Simulation summary

According to DFT (LDA), P42/nmc-phase ZrO2 whose cation sites are 6.25% Nd and whose O sites are 1.56% vacant, the vacancies compensating the dopant (0% biaxial strain relative to the polar phase's (111) plane, lowest-energy orientation for this phase, one Zr30Nd2O63 SQS cell) (remark: the same calculation in r2SCAN+rVV10 missed its lab check) has a one third of the trace of the static dielectric tensor at fixed strain of 38.9, a static permittivity normal to the film at fixed strain, with its fourfold axis at about 55° to the film's normal of 38.1, a smallest principal static relative permittivity, strain-clamped of 28.0, an intermediate principal low-frequency dielectric constant at constant strain, ionic plus electronic of 33.9 and an ε_max^S (static, largest principal value) of 54.8.
According to DFT-r2SCAN, Sn on Zr's site in monoclinic ZrO2 in P21/c (charge 0) has a Bader charge on a single O atom at 2.0 Å from the defect centre of -1.29 e, a q_Bader(O) averaged over 4 atoms 2.1 Å from the defect center of -1.32 e, a Bader charge on a single O atom at 2.2 Å from the defect centre of -1.35 e, a Bader charge on a single O atom at 2.4 Å from the defect centre of -1.34 e, a Bader charge on a single Zr atom at 3.3 Å from the defect centre of 2.66 e and a q_Bader(Zr) averaged over 2 atoms 3.4 Å from the defect center of 2.66 e.
At the rev-vdW-DF2 level, the SiCl4* ⟶ SiCl3* + Cl* dissociation on the mixed Ru/Si-terminated (110) facet of RuSi (CsCl type) (remark: not checked against measurements) shows an energy change of the surface reaction, each species adsorbed on its own of -1.08 eV.
At the HSE06-D3(BJ)//r2SCAN+rVV10 level, the reaction SiCl4(g) + H* → SiCl3* + HCl(g) (exchange with a surface group; the two bonds swap partners) at a surface Si atom on H-covered Si(110) (1.25 nm² cell) (remark: not checked against measurements) shows a reactant adsorption energy (negative if bound) of -0.41 eV, an energy of the separated products relative to the separated reactants of 0.47 eV, a product-complex energy relative to the separated reactants (products adsorbed, not yet desorbed) of 0.24 eV and an E_des (product) of 0.23 eV.
According to PBEsol on HSE06 geometries, a Si dangling bond (backed by three Si, a centre of the Pb family) (charge +1; 2.6 Å into the Si from the interface; nearest its centre are Si at 0.0 Å, Si at 2.2 Å and Si at 2.3 Å) in a stack of SiO2/Si(110) (model 2) (remark: atoms' shifts narrowly missed their lab check; one small model of the interface) has a defect-induced initial-state ΔEB(O 1s) for one atom at a distance of 3.5 Å from the defect center of 0.43 eV, a defect-induced Si 2p BE shift without final-state effects (one atom 3.6 Å from the defect center, lower signed value of the 2 site types there) of 0.34 eV, a defect-induced Si 2p BE shift without final-state effects (one atom 3.6 Å from the defect center, higher signed value of the 2 site types there) of 0.40 eV, a defect-induced Si 2p BE shift without final-state effects (mean of 4 atoms 3.8 Å from the defect center) of 0.32 eV, a defect-induced initial-state ΔEB(Si 2p) for one atom at a distance of 3.9 Å from the defect center of 0.31 eV and a defect-induced initial-state ΔEB(Si 2p) for one atom at a distance of 4.0 Å from the defect center of 0.29 eV.
At the transition-state theory on r2SCAN+rVV10 level, the reaction [C2H3O2]* + MoF6 → F* + [C2H3O2]MoF5 at a full inhibitor layer of acetic acid (bound by AcOH + OH* → C2H3O2* + H2O; 3.4 per nm²) on a-SiO2 slab with 4.1 surface OH per nm² (1.45 nm² supercell, gas pressure 10 Pa) (remark: not checked against measurements; an unconfirmed saddle; one patch of a glass that a learned potential made; the separated products may be too high; the slab has a lower form; with estimated vibrations) shows a lg(r_net / s⁻¹) per site, competing pathways excluded, T = 250 °C of -9.3, a lg(r_net / s⁻¹) per site, competing pathways excluded, T = 400 °C of -7.5 and a lg(r_net / s⁻¹) per site, competing pathways excluded, T = 550 °C of -6.4.
According to DFT-r2SCAN, an In atom (neighbours O at 2.17, 2.17, 2.19, 2.21, 2.21 and 2.25 Å; nearest metal Zn at 2.96 Å; 7.25 Å from the defect) at an O vacancy (charge +1; the missing O was bonded to 2 Ga and 1 Zn; nearest metals Ga at 1.8 Å, Zn at 2.2 Å, Ga at 2.3 Å, Zn at 3.1 Å and Ga at 3.1 Å) in non-crystalline In–Ga–Zn oxide with [In]:[Ga]:[Zn] = 1:3:6 (remark: not checked against measurements; a learned potential made the glass; it may ionize in a larger cell; this method's Ga and In couplings were 30 to 70% too small in two measured radicals; the isotropic part lacks core polarization; this form is never the stable one in HSE06) has an isotropic part of the ¹¹⁵In hyperfine tensor of 39.4 MHz, a principal value of A(¹¹⁵In) with the smallest magnitude of 39.4 MHz, a principal hyperfine parameter Aii of ¹¹⁵In (second largest in magnitude) of 39.5 MHz and a strongest principal hyperfine coupling to the indium-115 nucleus of 39.5 MHz.
At the rev-vdW-DF2 level, splitting of chemisorbed CH2NH2 into adsorbed CH2NH and a hydrogen adatom on Si-terminated C54-type TiSi2(111) (remark: not checked against measurements) shows an energy change of the surface reaction, each species adsorbed on its own of -0.29 eV.
At the a collision-limit estimate on CCSD(T)//PBE0-D3(BJ) with Lindemann falloff level, the gas-phase reaction Al(CH3CH(CH2)CH3)2Br → Al(CH3CH(CH2)CH3)(CH3CHCH2)Br + CH3 (remark: not checked against measurements) shows a log10 of an upper bound on the rate constant in s⁻¹ at 300 °C, in 100 Pa of N2 of -10.4.
According to RPBE//r2SCAN+rVV10, the reaction Ge2H6(g) + H* → GeH3* + GeH4(g) (exchange with a surface group; the molecule's Ge atom gives one of its own H atoms to the leaving group, and takes the surface's) at a surface Ge atom on H-covered Ge(110) (1.36 nm² cell) (remark: not checked against measurements) has an activation barrier from the adsorbed state of 1.40 eV, a ΔE‡ measured from the infinitely separated reactants of 1.56 eV, an Eb,rev referenced to the adsorbed products of 1.41 eV and an overall energy barrier including desorption (largest rise from any state to a later one) of 1.56 eV.
According to DFT-r2SCAN, a defect pair of B substituting for Si and a missing C atom in 4H-silicon carbide (most stable configuration of each charge state) (remark: not checked against measurements) has a P_min (q = 0), lowest principal value of the elastic dipole tensor Pij (P > 0 for expansion) of -21.3 eV, a middle principal value of the elastic dipole tensor Pij at q = 0 (positive = expands the crystal) of -6.1 eV and a largest principal value of the elastic dipole tensor in charge state 0 (positive for lattice expansion) of 0.5 eV.
According to r2SCAN+rVV10, single Cs atom on freestanding pristine monolayer 1T-HfSe2 (where the adatom comes to rest) (remark: this method missed its lab check) has an atom-to-midplane distance of the sheet of 4.26 Å.